Computed values

[r2SCAN+rVV10] tetragonal (P42/nmc) ZrO₂ doped with 6.25 at.% Si (cation basis), clamped to the polar phase's (111) plane at 0% biaxial strain, in its own lowest orientation, one quasi-random Zr30Si2O64 cell: mean q_B(Si) = 3.30 e, mean q_B(Zr) = 2.70 e, mean q_B(O) = -1.37 e
[r2SCAN+rVV10] antipolar orthorhombic (Pbca) HfO2 with Si on 6.25% of the cation sites, with the dopants filling adjacent cation planes in turn, normal to the polar phase's b axis, stress-free, Hf30Si2O64 cell: mean q_B(Si) = 3.28 e, mean q_B(Hf) = 2.73 e, mean q_B(O) = -1.38 e
[r2SCAN+rVV10] tetragonal (P42/nmc) Hf₀.₅Zr₀.₅O₂ doped with 6.25 at.% Si (cation basis), clamped to the polar phase's (111) plane at +3% biaxial strain, in its own lowest orientation, one quasi-random Hf15Zr15Si2O64 cell (remark: the tetragonal cell is distorted, and is tetragonal only on average): mean q_B(Si) = 3.31 e, mean q_B(Hf) = 2.73 e, mean q_B(Zr) = 2.70 e, mean q_B(O) = -1.38 e